Calculated properties

DFT (r2SCAN) run on tetragonal Mg2NiIrAl (space group I4mm) finished: B_0 = 95 GPa
r2SCAN+rVV10 run on trigonal Pd2Pt4Te11 (space group P-3m1) finished: B_0 = 47 GPa